Calculated properties

Crystal; System; Theory; Remark; Result
the aqueous reaction H3PO4 + GeCl3(OGeH3) → P(O)(OH)2(OGeCl3) + GeH3(OH); undissociated molecules at 1 mol/L in pure water, no explicit solvent; r2SCAN-D4/SMD//B3LYP-D4; checked against only a few measurements; Gibbs energy of reaction at 25 °C 24.6 kJ/mol
the aqueous reaction H2O2 + SiH2(OH)(PH2) → H2O + SiH2(OH)(OPH2); undissociated molecules at 1 mol/L in pure water, no explicit solvent; r2SCAN-D4/SMD//B3LYP-D4; checked against only a few measurements; Gibbs energy of reaction at 25 °C -383.6 kJ/mol
solution-phase reaction H₃PO₄ + SiH(OSiH₃)₃ → Si(OSiH₃)₃(OP(O)(OH)₂) + H₂ (solvent: water); undissociated molecules at 1 mol/L in pure water, no explicit solvent; r2SCAN-D4/SMD//B3LYP-D4; checked against only a few measurements; Gibbs energy of reaction at 25 °C -82.9 kJ/mol
reaction of Sn(OH)₃(OSn(OH)₃) with H₂SO₄ in water to give Sn(OH)₃(OS(O)₂(OH)) and Sn(OH)₄; undissociated molecules at 1 mol/L in pure water, no explicit solvent; r2SCAN-D4/SMD//B3LYP-D4; checked against only a few measurements; Gibbs energy of reaction at 25 °C -21.8 kJ/mol
process Si(NH₂)₃(NHBH₂) + HF → BH₂(NH₂) + SiF(NH₂)₃ in the aqueous phase; undissociated molecules at 1 mol/L in pure water, no explicit solvent; ωB97M-V/SMD//B3LYP-D4; "ωB97M-V favors borates' fluorination far too much, to judge by measurements; the continuum hydrates HF too weakly"; "Gibbs energy of reaction at 25 °C -103.5 kJ/mol; electronic energy of reaction -95.3 kJ/mol"
process H₂O₂ + Zr(OH)₃(NHZr(OH)₃) → Zr(OH)₃(OOH) + Zr(OH)₃(NH₂) in the aqueous phase; undissociated molecules at 1 mol/L in pure water, no explicit solvent; r2SCAN-D4/SMD//B3LYP-D4; checked against only a few measurements; Gibbs energy of reaction at 25 °C -82.7 kJ/mol
reaction HF + In(OH)₂(OGa(OH)₂(H₂O))(H₂O) → GaF(OH)₂(H₂O) + In(OH)₃(H₂O) in water; undissociated molecules at 1 mol/L in pure water, no explicit solvent; ωB97M-V/C-PCM//B3LYP-D4; checked against only a few measurements; Gibbs energy of reaction at 25 °C 2.6 kJ/mol
the aqueous reaction HCl + In(OH)2(OInF2(H2O))(H2O) → InF2Cl(H2O) + In(OH)3(H2O); undissociated molecules at 1 mol/L in pure water, no explicit solvent; DLPNO-CCSD(T)/CBS//B3LYP-D4 plus ωB97M-V/SMD solvation; checked against only a few measurements; Gibbs energy of reaction at 25 °C -40.2 kJ/mol
the aqueous reaction Cl2 + Ga(OH)2(PH2)(H2O) → PH2Cl + GaCl(OH)2(H2O); undissociated molecules at 1 mol/L in pure water, no explicit solvent; DLPNO-CCSD(T)/CBS//B3LYP-D4 plus ωB97M-V/SMD solvation; checked against only a few measurements; Gibbs energy of reaction at 25 °C -267.2 kJ/mol
the aqueous reaction HF + Si(OH)3(SiH3) → SiF(OH)3 + SiH4; undissociated molecules at 1 mol/L in pure water, no explicit solvent; LC-ωPBE-D3(BJ)/SMD//B3LYP-D4; "checked against only a few measurements; the continuum hydrates HF too weakly"; Gibbs energy of reaction at 25 °C -148.9 kJ/mol
process HF + Si(SiH₃)₃(OSiH₃) → SiF(SiH₃)₂(OSiH₃) + SiH₄ in the aqueous phase; undissociated molecules at 1 mol/L in pure water, no explicit solvent; ωB97M-V/SMD//B3LYP-D4; "checked against only a few measurements; the continuum hydrates HF too weakly"; "Gibbs energy of reaction at 25 °C -131.6 kJ/mol; electronic energy of reaction -123.9 kJ/mol"
the aqueous reaction SiF3(OSiH3) + H2O2 → SiF3(OOH) + SiH3(OH); undissociated molecules at 1 mol/L in pure water, no explicit solvent; DLPNO-CCSD(T)/CBS//B3LYP-D4 plus ωB97M-V/SMD solvation; checked against only a few measurements; Gibbs energy of reaction at 25 °C 43.8 kJ/mol
solution-phase reaction H₃PO₄ + GaCl₂(AsH₂)(H₂O) → P(O)(OH)₂(OGaCl₂(H₂O)) + AsH₃ (solvent: water); undissociated molecules at 1 mol/L in pure water, no explicit solvent; r2SCAN-D4/SMD//B3LYP-D4; checked against only a few measurements; Gibbs energy of reaction at 25 °C -28.8 kJ/mol
process HF + Ti(OH)₃(OTiF(OH)₂) → TiF₂(OH)₂ + Ti(OH)₄ in the aqueous phase; undissociated molecules at 1 mol/L in pure water, no explicit solvent; r2SCAN-D4/SMD//B3LYP-D4; "checked against only a few measurements; the continuum hydrates HF too weakly"; Gibbs energy of reaction at 25 °C -33.7 kJ/mol
process HF + GeF₂(GeH₃)₂ → GeF₃(GeH₃) + GeH₄ in the aqueous phase; undissociated molecules at 1 mol/L in pure water, no explicit solvent; r2SCAN-D4/SMD//B3LYP-D4; "checked against only a few measurements; the continuum hydrates HF too weakly"; Gibbs energy of reaction at 25 °C -44.1 kJ/mol
the aqueous reaction HF + H14N6Si4 (SMILES N[Si]1(N)N[SiH2]N[SiH2]N[SiH2]N1) → SiF(NH2)2(NHSiH2NHSiH2NHSiH2NH2); undissociated molecules at 1 mol/L in pure water, no explicit solvent; PBE0-D3(BJ)/SMD//B3LYP-D4; "checked against only a few measurements; the continuum hydrates HF too weakly"; Gibbs energy of reaction at 25 °C -57.0 kJ/mol
process HBr + Sn(OH)₂(CH₃)(OSn(OH)₂(CH₃)) → SnBr(OH)₂(CH₃) + Sn(OH)₃(CH₃) in the aqueous phase; undissociated molecules at 1 mol/L in pure water, no explicit solvent; PBE0-D3(BJ)/SMD//B3LYP-D4; checked against only a few measurements; Gibbs energy of reaction at 25 °C -91.1 kJ/mol
process H₂O + GeH(OH)(GeH₃)₂ → H₂ + Ge(OH)₂(GeH₃)₂ in the aqueous phase; undissociated molecules at 1 mol/L in pure water, no explicit solvent; LC-ωPBE-D3(BJ)/SMD//B3LYP-D4; checked against only a few measurements; Gibbs energy of reaction at 25 °C -14.1 kJ/mol
process H₂O + SiH(OH)(AsH₂)(SiH₃) → Si(OH)₂(AsH₂)(SiH₃) + H₂ in the aqueous phase; undissociated molecules at 1 mol/L in pure water, no explicit solvent; r2SCAN-D4/SMD//B3LYP-D4; checked against only a few measurements; Gibbs energy of reaction at 25 °C -83.0 kJ/mol
the aqueous reaction HF + H6O10Si6 (SMILES O[Si]12O[SiH]3O[SiH]4O[SiH](O3)O[SiH](O[SiH](O4)O1)O2) → H7FO10Si6 (SMILES O[SiH]1O[SiH]2O[SiH](O1)O[SiH]1O[SiH](O2)O[Si](O)(F)O1); undissociated molecules at 1 mol/L in pure water, no explicit solvent; DLPNO-CCSD(T)/CBS//B3LYP-D4 plus ωB97M-V/SMD solvation; "checked against only a few measurements; the continuum hydrates HF too weakly"; Gibbs energy of reaction at 25 °C -15.7 kJ/mol
reaction H₂O₂ + [Si(OH)₃(SiH₂BH₃)]⁻ → H₂O + [Si(OH)₃(OSiH₂BH₃)]⁻ in aqueous solution; undissociated molecules at 1 mol/L in pure water, no explicit solvent; ωB97M-V/SMD//B3LYP-D4; checked against only a few measurements; "Gibbs energy of reaction at 25 °C -546.3 kJ/mol; electronic energy of reaction -567.5 kJ/mol"
process NH₂OH + SiH(OSiH₃)₃ → Si(ONH₂)(OSiH₃)₃ + H₂ in the aqueous phase; undissociated molecules at 1 mol/L in pure water, no explicit solvent; PBE0-D3(BJ)/SMD//B3LYP-D4; checked against only a few measurements; Gibbs energy of reaction at 25 °C -63.8 kJ/mol
process HF + GeH₂(OH)(GeH₃) → H₂ + GeHF(OH)(GeH₃) in the aqueous phase; undissociated molecules at 1 mol/L in pure water, no explicit solvent; DLPNO-CCSD(T)/CBS//B3LYP-D4 plus ωB97M-V/SMD solvation; "checked against only a few measurements; the continuum hydrates HF too weakly"; Gibbs energy of reaction at 25 °C -45.3 kJ/mol
process HBr + Ga(OH)₂(NH₂)(H₂O) → NH₃ + GaBr(OH)₂(H₂O) in the aqueous phase; undissociated molecules at 1 mol/L in pure water, no explicit solvent; LC-ωPBE-D3(BJ)/SMD//B3LYP-D4; checked against only a few measurements; Gibbs energy of reaction at 25 °C -26.1 kJ/mol
aqueous reaction H2O + [GeF6]²⁻ → HF + [GeF5(OH)]²⁻; undissociated molecules at 1 mol/L in pure water, no explicit solvent; ωB97M-V/C-PCM//B3LYP-D4; "checked against only a few measurements; continuum solvation is poor at so high a charge"; Gibbs energy of reaction at 25 °C 57.8 kJ/mol
process HF + Hf(OH)₃(NH₂) → NH₃ + HfF(OH)₃ in the aqueous phase; undissociated molecules at 1 mol/L in pure water, no explicit solvent; PBE0-D3(BJ)/SMD//B3LYP-D4; "checked against only a few measurements; the continuum hydrates HF too weakly"; Gibbs energy of reaction at 25 °C -128.2 kJ/mol
reaction of Si(OH)₃(OAs(OH)₂) with H₃PO₄ in water to give Si(OH)₃(OP(O)(OH)₂) and As(OH)₃; undissociated molecules at 1 mol/L in pure water, no explicit solvent; ωB97M-V/C-PCM//B3LYP-D4; checked against only a few measurements; Gibbs energy of reaction at 25 °C -1.0 kJ/mol
process H₂O₂ + In(OH)₂(SbH₂)(H₂O) → H₂O + In(OH)₂(OSbH₂)(H₂O) in the aqueous phase; undissociated molecules at 1 mol/L in pure water, no explicit solvent; ωB97M-V/SMD//B3LYP-D4; checked against only a few measurements; "Gibbs energy of reaction at 25 °C -285.9 kJ/mol; electronic energy of reaction -294.6 kJ/mol"
the aqueous reaction CH3C(O)OOH + Ge(SiH3)3(SiH2OH) → CH3COOH + Ge(SiH3)3(OSiH2OH); undissociated molecules at 1 mol/L in pure water, no explicit solvent; PBE0-D3(BJ)/SMD//B3LYP-D4; checked against only a few measurements; Gibbs energy of reaction at 25 °C -411.6 kJ/mol
process H₂O + Sn(OH)₃(OIn(OH)₂(H₂O)) → In(OH)₃(H₂O) + Sn(OH)₄ in the aqueous phase; undissociated molecules at 1 mol/L in pure water, no explicit solvent; DLPNO-CCSD(T)/CBS//B3LYP-D4 plus ωB97M-V/SMD solvation; checked against only a few measurements; Gibbs energy of reaction at 25 °C 2.1 kJ/mol
process H₂O + SiH(OH)(GeH₃)₂ → Si(OH)₂(GeH₃)₂ + H₂ in the aqueous phase; undissociated molecules at 1 mol/L in pure water, no explicit solvent; r2SCAN-D4/SMD//B3LYP-D4; checked against only a few measurements; Gibbs energy of reaction at 25 °C -79.2 kJ/mol
reaction CH₃C(O)OOH + [Si(OH)(BH₃)(SiH₃)₂]⁻ → CH₃COOH + [Si(OH)(BH₃)(SiH₃)(OSiH₃)]⁻ in aqueous solution; undissociated molecules at 1 mol/L in pure water, no explicit solvent; LC-ωPBE-D3(BJ)/SMD//B3LYP-D4; checked against only a few measurements; Gibbs energy of reaction at 25 °C -515.6 kJ/mol